Calculated properties

| Formula | Symmetry | Case | Functional | Remark | Result |
|---|---|---|---|---|---|
| Ir2OsPtRh2 | P4mm, #99 | - | r2SCAN meta-GGA | - | net magnetic moment 0.00 μB per atom |
| AcBaO32Rb31Ti7 | P1, #1 | (110) slab | r2SCAN meta-GGA | - | surface energy 0.33 J/m² |
| ordered BaHf0.5Zr0.5O3 | Fm-3m, #225 | - | r2SCAN meta-GGA | - | bulk modulus 167 GPa |
| Ti9N10 | Cmmm | - | r2SCAN meta-GGA | - | volume 9.8 Å³ per atom |
| Cr7O12Rb3 | C2/m, #12 | (001) slab | r2SCAN meta-GGA | on (001), next to Cr and O | barrier to splitting gaseous H2 in r2SCAN 0.19 eV; barrier to splitting adsorbed H2 in r2SCAN 0.33 eV; transition-state energy for splitting H2 in r2SCAN 0.19 eV |
| GdGe39PS31Se8 | P1, #1 | - | r2SCAN meta-GGA | - | volume 22.8 Å³ per atom |
| Al2BeC2 | I-42d, #122 | (112) slab | r2SCAN meta-GGA | may be polar | surface energy 2.38 J/m² |
| BaTm2O4 | Cmcm | - | HSE06 hybrid DFT | 4f levels left out | calculated least direct gap 4.46 eV; calculated band gap with spin-orbit coupling 4.40 eV |
| Al17Gd12N3O45Si3 | P1, #1 | site: Gd1 | PBEsol, at the ground state's structure | - | estimated depth of Ce³⁺'s 5d level below the conduction band 0.49 eV |
| Ta4Te2Tl | I4/mmm, #139 | - | r2SCAN meta-GGA | - | volume 23.6 Å³ per atom |
| InPt3Sn5 | C2/c, #15 | - | r2SCAN meta-GGA | - | volume 22.4 Å³ per atom |
| Ag2HgSnTe4 | P3m1, #156 | - | r2SCAN+rVV10 | - | volume 29.9 Å³ per atom |